Relaxed structures from a DFT study of a neutral B atom on Ga's site in clean GaAs(001)-β2(2×4)

They can include metastable forms and reference structures, such as a clean host or a free molecule. Learned potentials proposed many of the starting structures, and made any amorphous part.

A slab (As88BGa75H24), relaxed in r2SCAN+rVV10 with the first 56 atoms held:
188
Lattice="15.9741 0 0 0 15.9741 0 0 0 27.5" pbc="T T F"
H 0.833 0 6
H 3.16 0 6
H 7.154 0 6
H 8.82 0 6
H 11.147 0 6
H 15.141 0 6
H 3.16 3.994 6
H 4.827 3.994 6
H 7.154 3.994 6
H 11.147 3.994 6
H 12.814 3.994 6
H 15.141 3.994 6
H 0.833 7.987 6
H 3.16 7.987 6
H 7.154 7.987 6
H 8.82 7.987 6
H 11.147 7.987 6
H 15.141 7.987 6
H 3.16 11.981 6
H 4.827 11.981 6
H 7.154 11.981 6
H 11.147 11.981 6
H 12.814 11.981 6
H 15.141 11.981 6
As 1.997 0 6.994
As 5.99 0 6.994
As 9.984 0 6.994
As 13.977 0 6.994
As 1.997 3.994 6.994
As 5.99 3.994 6.994
As 9.984 3.994 6.994
As 13.977 3.994 6.994
As 1.997 7.987 6.994
As 5.99 7.987 6.994
As 9.984 7.987 6.994
As 13.977 7.987 6.994
As 1.997 11.981 6.994
As 5.99 11.981 6.994
As 9.984 11.981 6.994
As 13.977 11.981 6.994
Ga 1.997 1.997 8.406
Ga 5.99 1.997 8.406
Ga 9.984 1.997 8.406
Ga 13.977 1.997 8.406
Ga 1.997 5.99 8.406
Ga 5.99 5.99 8.406
Ga 9.984 5.99 8.406
Ga 13.977 5.99 8.406
Ga 1.997 9.984 8.406
Ga 5.99 9.984 8.406
Ga 9.984 9.984 8.406
Ga 13.977 9.984 8.406
Ga 1.997 13.977 8.406
Ga 5.99 13.977 8.406
Ga 9.984 13.977 8.406
Ga 13.977 13.977 8.406
As 0.02 2.021 9.816
As 4.007 1.957 9.823
As 8.014 2.026 9.825
As 11.999 1.952 9.819
As 0.02 5.964 9.808
As 4.015 6.03 9.802
As 8.018 5.994 9.829
As 11.986 6.063 9.828
As 4.007 9.943 9.822
As 12.001 9.939 9.814
As 0.019 10.007 9.817
As 8.012 10.014 9.821
As 8.019 13.92 9.827
As 0.02 13.952 9.807
As 4.015 14.021 9.803
As 11.987 13.993 9.83
Ga 0.101 3.998 11.233
Ga 4.038 4.008 11.177
Ga 8.107 4.018 11.238
Ga 12.033 4.01 11.159
Ga 0.049 7.98 11.213
Ga 12.001 11.946 11.212
Ga 0.099 11.984 11.23
Ga 4.037 11.995 11.172
Ga 0.049 15.968 11.213
Ga 8.054 15.952 11.2
Ga 4.092 7.972 11.268
Ga 8.085 8.017 11.255
Ga 12.057 8.019 11.321
Ga 8.135 11.956 11.286
Ga 4.092 15.962 11.271
Ga 12.086 15.959 11.272
As 2.077 4.026 12.63
As 6.056 3.993 12.571
As 14.038 4.01 12.569
As 10.094 4.065 12.63
As 2.061 7.951 12.639
As 2.077 12.018 12.626
As 6.055 11.981 12.566
As 14.036 12.001 12.569
As 2.059 15.945 12.639
As 10.05 15.909 12.638
As 6.085 7.978 12.661
As 14.068 7.964 12.686
As 6.087 15.971 12.661
As 14.069 15.958 12.684
As 10.054 8.19 12.786
As 10.088 11.78 12.771
Ga 2.098 2.013 13.979
Ga 6.067 2.03 14.019
Ga 10.04 2.015 13.966
Ga 14.054 2.046 14.005
Ga 6.067 5.95 14.023
Ga 2.107 10.001 13.968
Ga 6.148 10.015 14.003
B 10.053 10.005 13.974
Ga 13.976 10.031 13.988
Ga 6.064 13.939 14.015
Ga 14.05 5.933 14.074
Ga 2.005 5.97 14.116
Ga 10.124 6.047 14.106
Ga 10.123 13.887 14.096
Ga 14.05 13.929 14.07
Ga 2.004 13.964 14.112
As 8.296 10.027 15.236
As 11.793 10.017 15.195
As 0.089 10.034 15.316
As 0.12 2.048 15.355
As 4.071 2.046 15.417
As 12.014 2.033 15.351
As 8.07 2.055 15.406
As 4.067 5.935 15.435
As 8.071 5.922 15.426
As 4.115 10.033 15.393
As 4.065 13.925 15.428
As 8.07 13.915 15.415
As 0.004 5.948 15.584
As 12.116 5.951 15.571
As 0.003 13.947 15.579
As 12.114 13.954 15.564
Ga 8.129 8.02 16.641
Ga 4.057 0.001 16.721
Ga 8.089 0 16.698
Ga 4.061 7.998 16.711
Ga 12.225 8.134 16.707
Ga 12.3 0.117 16.808
Ga 15.808 0.123 16.804
Ga 15.794 8.113 16.769
Ga 12.141 11.828 16.849
Ga 4.124 3.986 16.937
Ga 8.026 3.982 16.936
Ga 8.075 11.931 16.856
Ga 15.872 11.855 16.928
Ga 4.124 11.967 16.917
Ga 12.215 3.868 16.956
Ga 15.895 3.87 16.969
As 6.082 0.006 18.038
As 6.11 8.025 17.992
As 1.968 0.012 18.07
As 10.166 0.011 18.061
As 1.956 8.01 18.05
As 10.162 7.993 18.059
As 13.982 8.702 18.307
As 2.071 11.96 18.347
As 14.055 0.706 18.416
As 2.087 3.977 18.38
As 10.061 3.975 18.378
As 13.976 11.218 18.368
As 6.108 11.951 18.408
As 10.058 11.964 18.356
As 14.051 3.233 18.478
As 6.078 3.983 18.473
Ga 2.695 1.847 19.448
Ga 9.462 1.847 19.448
Ga 2.678 6.14 19.39
Ga 9.479 6.125 19.414
Ga 2.69 9.846 19.42
Ga 9.461 9.841 19.427
Ga 2.67 14.101 19.394
Ga 9.476 14.109 19.401
Ga 6.111 6.222 19.644
Ga 6.086 1.771 19.713
Ga 6.095 9.774 19.682
Ga 6.101 14.162 19.653
As 4.15 1.206 21.224
As 8.019 1.223 21.235
As 4.165 6.737 21.156
As 8.024 6.728 21.202
As 4.157 9.241 21.193
As 8.021 9.235 21.22
As 4.15 14.671 21.174
As 8.023 14.689 21.197

A slab (As88BGa75H24), relaxed in r2SCAN+rVV10 with the first 56 atoms held:
188
Lattice="15.9741 0 0 0 15.9741 0 0 0 27.5" pbc="T T F"
H 0.833 0 6
H 3.16 0 6
H 7.154 0 6
H 8.82 0 6
H 11.147 0 6
H 15.141 0 6
H 3.16 3.994 6
H 4.827 3.994 6
H 7.154 3.994 6
H 11.147 3.994 6
H 12.814 3.994 6
H 15.141 3.994 6
H 0.833 7.987 6
H 3.16 7.987 6
H 7.154 7.987 6
H 8.82 7.987 6
H 11.147 7.987 6
H 15.141 7.987 6
H 3.16 11.981 6
H 4.827 11.981 6
H 7.154 11.981 6
H 11.147 11.981 6
H 12.814 11.981 6
H 15.141 11.981 6
As 1.997 0 6.994
As 5.99 0 6.994
As 9.984 0 6.994
As 13.977 0 6.994
As 1.997 3.994 6.994
As 5.99 3.994 6.994
As 9.984 3.994 6.994
As 13.977 3.994 6.994
As 1.997 7.987 6.994
As 5.99 7.987 6.994
As 9.984 7.987 6.994
As 13.977 7.987 6.994
As 1.997 11.981 6.994
As 5.99 11.981 6.994
As 9.984 11.981 6.994
As 13.977 11.981 6.994
Ga 1.997 1.997 8.406
Ga 5.99 1.997 8.406
Ga 9.984 1.997 8.406
Ga 13.977 1.997 8.406
Ga 1.997 5.99 8.406
Ga 5.99 5.99 8.406
Ga 9.984 5.99 8.406
Ga 13.977 5.99 8.406
Ga 1.997 9.984 8.406
Ga 5.99 9.984 8.406
Ga 9.984 9.984 8.406
Ga 13.977 9.984 8.406
Ga 1.997 13.977 8.406
Ga 5.99 13.977 8.406
Ga 9.984 13.977 8.406
Ga 13.977 13.977 8.406
As 4.008 1.953 9.822
As 8.013 2.021 9.823
As 12.017 1.989 9.845
As 0.004 2.051 9.842
As 0.019 5.963 9.806
As 4.016 6.033 9.801
As 8.003 5.96 9.801
As 12.001 6.038 9.806
As 4.008 9.946 9.822
As 12.015 9.914 9.84
As 0.008 9.978 9.839
As 8.012 10.014 9.823
As 0.018 13.949 9.809
As 8.003 13.945 9.802
As 4.015 14.019 9.802
As 12.001 14.024 9.809
Ga 0.043 0.002 11.207
Ga 4.038 4.007 11.168
Ga 8.102 4.005 11.237
Ga 12.082 4.046 11.221
Ga 8.047 7.973 11.2
Ga 0.095 11.974 11.229
Ga 4.037 11.996 11.177
Ga 8.103 11.994 11.245
Ga 12.044 11.979 11.161
Ga 8.049 15.955 11.205
Ga 12.095 0.005 11.271
Ga 0.061 4.039 11.285
Ga 0.016 7.938 11.261
Ga 12.121 7.944 11.321
Ga 4.093 7.975 11.266
Ga 4.091 15.957 11.271
As 2.078 4.023 12.618
As 6.054 3.989 12.568
As 10.093 4.023 12.619
As 2.06 7.959 12.632
As 10.048 7.959 12.63
As 2.073 12.014 12.626
As 6.053 11.978 12.574
As 10.097 12.014 12.626
As 14.04 11.957 12.579
As 2.055 15.938 12.635
As 10.053 15.938 12.635
As 14.071 0.015 12.688
As 14.045 4.236 12.743
As 6.084 7.985 12.664
As 6.085 15.966 12.664
As 14.067 7.755 12.829
Ga 2.1 2.01 13.966
Ga 6.065 2.026 14.019
Ga 10.031 2.01 13.966
Ga 14.053 2.111 14.002
Ga 6.066 5.949 14.015
Ga 2.098 10 13.972
Ga 6.065 10.016 14.025
Ga 10.032 10 13.971
Ga 14.05 9.955 14.007
Ga 6.065 13.937 14.023
Ga 1.943 5.973 14.083
Ga 10.19 5.974 14.083
B 14.054 5.955 14.061
Ga 14.053 13.921 14.067
Ga 2.002 13.959 14.113
Ga 10.13 13.959 14.113
As 0.121 2.036 15.337
As 12.012 2.021 15.337
As 0.119 10.037 15.344
As 12.01 10.022 15.346
As 4.067 2.043 15.411
As 8.065 2.054 15.41
As 4.028 5.933 15.407
As 8.105 5.924 15.405
As 12.346 5.968 15.38
As 15.762 5.962 15.38
As 4.066 10.032 15.418
As 8.065 10.042 15.416
As 4.064 13.92 15.431
As 8.068 13.911 15.43
As 0 13.94 15.582
As 12.132 13.945 15.582
Ga 4.052 -0.001 16.719
Ga 8.081 -0.001 16.707
Ga 4.045 7.976 16.708
Ga 8.088 7.977 16.696
Ga 12.346 8.072 16.738
Ga 15.763 8.077 16.727
Ga 12.308 0.117 16.806
Ga 15.801 0.12 16.796
Ga 12.273 3.902 16.862
Ga 15.836 3.906 16.871
Ga 4.11 3.994 16.917
Ga 8.026 3.994 16.924
Ga 12.224 11.855 16.95
Ga 4.118 11.974 16.937
Ga 8.017 11.975 16.944
Ga 15.883 11.858 16.958
As 6.07 0.003 18.043
As 1.927 7.958 18.015
As 6.07 7.978 18.025
As 10.202 7.957 18.012
As 1.958 0.003 18.058
As 10.171 0.004 18.055
As 2.044 3.997 18.312
As 10.095 3.997 18.314
As 14.058 0.728 18.408
As 14.051 3.255 18.434
As 14.058 8.675 18.383
As 2.074 11.965 18.365
As 10.064 11.965 18.367
As 6.066 3.988 18.451
As 14.052 11.2 18.469
As 6.066 11.974 18.481
Ga 2.654 1.872 19.401
Ga 9.481 1.873 19.401
Ga 2.652 6.116 19.384
Ga 9.483 6.115 19.384
Ga 2.647 9.808 19.391
Ga 9.489 9.808 19.391
Ga 2.66 14.115 19.418
Ga 9.475 14.115 19.418
Ga 6.069 1.791 19.691
Ga 6.068 6.19 19.675
Ga 6.069 9.753 19.689
Ga 6.069 14.195 19.698
As 4.115 1.273 21.193
As 8.022 1.274 21.195
As 4.113 6.705 21.174
As 8.024 6.704 21.175
As 4.108 9.209 21.176
As 8.029 9.208 21.177
As 4.118 14.738 21.201
As 8.019 14.738 21.203

A slab (As88BGa75H24), relaxed in r2SCAN+rVV10 with the first 56 atoms held:
188
Lattice="15.9741 0 0 0 15.9741 0 0 0 27.5" pbc="T T F"
H 0.833 0 6
H 3.16 0 6
H 7.154 0 6
H 8.82 0 6
H 11.147 0 6
H 15.141 0 6
H 3.16 3.994 6
H 4.827 3.994 6
H 7.154 3.994 6
H 11.147 3.994 6
H 12.814 3.994 6
H 15.141 3.994 6
H 0.833 7.987 6
H 3.16 7.987 6
H 7.154 7.987 6
H 8.82 7.987 6
H 11.147 7.987 6
H 15.141 7.987 6
H 3.16 11.981 6
H 4.827 11.981 6
H 7.154 11.981 6
H 11.147 11.981 6
H 12.814 11.981 6
H 15.141 11.981 6
As 1.997 0 6.994
As 5.99 0 6.994
As 9.984 0 6.994
As 13.977 0 6.994
As 1.997 3.994 6.994
As 5.99 3.994 6.994
As 9.984 3.994 6.994
As 13.977 3.994 6.994
As 1.997 7.987 6.994
As 5.99 7.987 6.994
As 9.984 7.987 6.994
As 13.977 7.987 6.994
As 1.997 11.981 6.994
As 5.99 11.981 6.994
As 9.984 11.981 6.994
As 13.977 11.981 6.994
Ga 1.997 1.997 8.406
Ga 5.99 1.997 8.406
Ga 9.984 1.997 8.406
Ga 13.977 1.997 8.406
Ga 1.997 5.99 8.406
Ga 5.99 5.99 8.406
Ga 9.984 5.99 8.406
Ga 13.977 5.99 8.406
Ga 1.997 9.984 8.406
Ga 5.99 9.984 8.406
Ga 9.984 9.984 8.406
Ga 13.977 9.984 8.406
Ga 1.997 13.977 8.406
Ga 5.99 13.977 8.406
Ga 9.984 13.977 8.406
Ga 13.977 13.977 8.406
As 0.017 2.022 9.82
As 4.007 1.958 9.824
As 8.013 2.025 9.825
As 12.003 1.952 9.82
As 0.009 5.991 9.826
As 4.015 6.033 9.804
As 8.004 5.96 9.804
As 12.012 6.059 9.826
As 4.007 9.943 9.823
As 11.999 9.938 9.813
As 0.021 10.009 9.813
As 8.013 10.011 9.824
As 0.006 13.923 9.829
As 8.004 13.948 9.804
As 4.015 14.021 9.804
As 12.014 13.99 9.831
Ga 0.095 4.01 11.23
Ga 4.036 4.01 11.177
Ga 8.104 4.008 11.245
Ga 12.044 4.009 11.162
Ga 8.05 7.972 11.206
Ga 12.076 11.945 11.212
Ga 4.035 11.995 11.174
Ga 8.105 11.993 11.242
Ga 0.043 15.957 11.208
Ga 8.05 15.96 11.206
Ga 0.021 8.018 11.253
Ga 4.09 7.975 11.272
Ga 12.116 8.015 11.313
Ga 0.066 11.948 11.276
Ga 4.09 15.962 11.272
Ga 12.095 15.957 11.272
As 2.072 4.027 12.628
As 6.053 3.995 12.573
As 10.098 4.026 12.628
As 14.04 4.056 12.58
As 2.055 7.952 12.639
As 10.054 7.951 12.638
As 2.072 12.015 12.625
As 6.054 11.985 12.57
As 10.098 12.014 12.627
As 2.054 15.942 12.637
As 10.054 15.941 12.637
As 6.085 0 12.664
As 6.084 7.983 12.666
As 14.045 11.77 12.718
As 14.071 15.919 12.69
As 14.067 8.187 12.805
Ga 2.096 2.012 13.974
Ga 6.065 2.033 14.023
Ga 10.036 2.011 13.974
Ga 14.052 2.048 13.995
Ga 6.065 5.952 14.024
Ga 2.005 9.999 13.965
Ga 6.065 10.021 14.016
Ga 10.127 9.997 13.965
B 14.053 10.016 13.961
Ga 6.066 13.944 14.019
Ga 2.001 5.971 14.115
Ga 10.131 5.971 14.114
Ga 14.052 6.021 14.076
Ga 14.054 13.851 14.072
Ga 2.003 13.96 14.109
Ga 10.13 13.96 14.11
As 12.262 10.007 15.166
As 15.844 10.022 15.166
As 0.114 2.046 15.345
As 12.017 2.03 15.346
As 4.067 2.049 15.415
As 8.064 2.059 15.414
As 4.064 5.937 15.432
As 8.069 5.927 15.431
As 4.023 10.037 15.391
As 8.108 10.046 15.389
As 4.064 13.925 15.426
As 8.068 13.916 15.426
As 0.001 5.955 15.585
As 12.131 5.959 15.586
As 0.001 13.942 15.578
As 12.132 13.947 15.578
Ga 4.053 0.003 16.718
Ga 8.08 0.003 16.706
Ga 4.049 8 16.706
Ga 8.085 8 16.694
Ga 12.346 8.133 16.745
Ga 15.763 8.137 16.736
Ga 12.308 0.118 16.807
Ga 15.801 0.123 16.796
Ga 4.119 3.988 16.936
Ga 8.017 3.988 16.943
Ga 12.277 11.82 16.869
Ga 15.831 11.824 16.877
Ga 4.111 11.969 16.917
Ga 8.024 11.969 16.925
Ga 12.224 3.864 16.95
Ga 15.884 3.869 16.959
As 6.07 0.001 18.043
As 1.935 8.041 18.015
As 6.07 8.001 18.026
As 10.195 8.042 18.011
As 1.958 0.023 18.057
As 10.17 0.023 18.054
As 2.046 11.955 18.313
As 10.092 11.956 18.315
As 14.058 0.704 18.418
As 2.074 3.984 18.364
As 10.064 3.984 18.366
As 14.058 8.689 18.408
As 14.052 3.229 18.478
As 6.066 3.98 18.48
As 14.051 11.208 18.463
As 6.066 11.966 18.452
Ga 2.677 1.856 19.444
Ga 9.458 1.857 19.444
Ga 2.634 6.161 19.363
Ga 9.502 6.161 19.362
Ga 2.671 9.856 19.409
Ga 9.464 9.857 19.41
Ga 2.64 14.101 19.374
Ga 9.494 14.101 19.374
Ga 6.069 1.767 19.714
Ga 6.069 6.207 19.672
Ga 6.069 9.771 19.692
Ga 6.069 14.171 19.676
As 4.125 1.21 21.222
As 8.012 1.21 21.223
As 4.102 6.736 21.155
As 8.036 6.735 21.156
As 4.119 9.24 21.195
As 8.018 9.24 21.197
As 4.109 14.676 21.172
As 8.028 14.675 21.174
